First-principles data

At the ωB97M-V//ωB97X-D3(BJ) level, the gas-phase dissociation La(NH2)(NMe2)2⁻ → La(NH2)(NMe2) + NMe2⁻ (remark: not checked against measurements) shows a D(0 K) of 3.24 eV.

At the ωB97M-V//ωB97X-D3(BJ) level, the gas-phase reaction MgCl(NiPr2)⁺ → Mg(NiPr2)⁺ (rearranged) + Cl (remark: not checked against measurements) shows a D(0 K) of 4.07 eV.